Q: What does DFT (PBEsol) give for cubic Sr2RuNbO6 in Fm-3m, No. 225?
A: The density of states within about 0.4 eV of the Fermi level is 0.364 states/eV per atom, the spin polarisation near the Fermi level is -26.99 % and the largest spin moment on one atom is 0.561 μB.

Q: What does optB88-vdW give for cubic Ca2PtPd in Fm-3m, No. 225?
A: The density of states within about 0.2 eV of the Fermi level is 0.241 states/eV per atom and the mean Fermi velocity is 5.244 10⁵ m/s.

Task: estimate the r²SCAN+SOC result for the (110) surface of Ta2AuAl in P4mm (8.0 Å film) (remark: doubtful: it includes the strain energy of another functional's geometry).
Answer: surface energy 2.08 J/m²

Q: What does hybrid DFT (HSE06) give for the (010) facet of monoclinic Bi3AsS3 in P21/m, No. 11 (10.3 Å film)?
A: The surface energy is 0.45 J/m².

Q: What does DFT (PBEsol) give for tetragonal Ba3LaIn4 in P4/mmm, No. 123?
A: The density of states within about 0.4 eV of the Fermi level is 0.790 states/eV per atom.

Task: estimate the MACE-MPA-0 (machine-learned potential) result for tetragonal BaSr2AlO in P4/mmm, No. 123.
Answer: volume 29.5 Å³ per atom

Q: What does DFT (PBEsol) give for a neutral iridium vacancy defect in rhombohedral SrIr2Zn in R-3m, No. 166 (32-atom cell)?
A: The density of states within about 0.4 eV of the Fermi level is 0.661 states/eV per atom.

Task: estimate the r²SCAN+D3(BJ)-ATM result for the (10-11) facet of rhombohedral titanium aluminide in R-3m, No. 166 (10.0 Å film).
Answer: surface energy 1.75 J/m²

Task: estimate the DFT (r2SCAN) result for a neutral Sc vacancy in Sc4FeRh3 in I4/mmm (32-atom cell, from the pure elements) (remark: doubtful: the cells may be in different spin or electronic states, so their differences needn't come from the stated change).
Answer: defect formation energy 3.13 eV

Q: What does hybrid DFT (HSE06) give for molybdenum-site nickel in Mo2GaC MAX phase (1 in 16)?
A: The substitution energy is 0.28 eV.

Task: estimate the TASK result for a two-dimensional (2D) nanosheet of orthorhombic Ge2SeTe in Pmc21, No. 26 (1 layer) (remark: doubtful).
Answer: electron affinity 2.76 eV

Task: estimate the hybrid DFT (HSE06) result for the (111) facet of cubic CmPd3 in Pm-3m, No. 221 (9.4 Å film) (remark: not the ground state; doubtful: it includes the strain energy of another functional's geometry).
Answer: surface energy 1.26 J/m²

Task: estimate the hybrid DFT (HSE06) result for tetragonal La4Bi3Te in I4/mmm, No. 139.
Answer: energy of formation -1.47 eV per atom

Q: What does DFT (r2SCAN) give for the (100) facet of tetragonal LaFeCoB2 in I-4m2, No. 119 (7.3 Å film)?
A: The surface energy is 2.38 J/m².

Q: What does BEEF-vdW give for Ti2Sn in P63/mmc?
A: The density of states within about 0.4 eV of the Fermi level is 0.938 states/eV per atom.

Q: What does MACE-MPA-0 (machine-learned potential) give for monoclinic FeCo6NiPd in Cm, No. 8?
A: The transverse speed of sound in a polycrystal is 3.109 km/s and the elastic Debye temperature is 455.0 K.

Q: What does HSEsol+SOC give for the (110) surface of Ba4MgIn in P4/mmm (9.0 Å film)?
A: The work function is 2.63 eV.

Q: What does hybrid DFT (HSE06) give for magnesium-site nickel in rhombohedral magnesium cyanamide in R-3m, No. 166 (1 in 16)?
A: The computed widest gap near the Fermi level is 4.171 eV, the computed gap between filled and empty levels is 4.171 eV, the net spin moment of the cell is 2 μB and the largest spin moment on one atom is 1.699 μB.

Q: What does DFT (LDA) give for the (11-20) surface of K4CdBi2 in R-3m (12.2 Å film)?
A: The electron affinity is 2.94 eV.

Q: What does OFR2 give for titanium-site tin (site 3 of 3) in rhombohedral Ti5Ga2N3 in R-3m, No. 166 (20% Sn)?
A: The density of states within about 0.4 eV of the Fermi level is 0.400 states/eV per atom.

Q: What does PET-OMat-S+D3(BJ) (machine-learned potential) give for monoclinic MgHgZn2Te2Se2 in C2, No. 5?
A: The shear modulus (Hill average) is 17.89 GPa, the Young's modulus (Hill average) is 47.70 GPa, the highest zone-centre vibration of the computed cell is 306.8 cm⁻¹, the energy of mixing from MgHgZn2Se4 and MgHgZn2Te4 in the I-42m structure is 6.424 meV/atom, the Poisson's ratio (Hill average) is 0.333 and the longitudinal speed of sound in a polycrystal is 3.534 km/s.

Task: estimate the DFT (r2SCAN) result for YScPd2Ga2 in P-3m1.
Answer: computed band gap 0.00 eV

Q: What does MS-PBEl give for orthorhombic Pd5SnTeSe in Cmmm, No. 65 (remark: doubtful: it includes the strain energy of another functional's geometry)?
A: The energy of formation is -0.46 eV per atom.

Task: estimate the DFT (PBEsol) result for tetragonal Cr2Ti2NbN5 in I4mm, No. 107 (remark: not the ground state).
Answer: density of states within about 0.4 eV of the Fermi level 0.507 states/eV per atom, spin polarisation near the Fermi level 15.14 % and largest spin moment on one atom 1.976 μB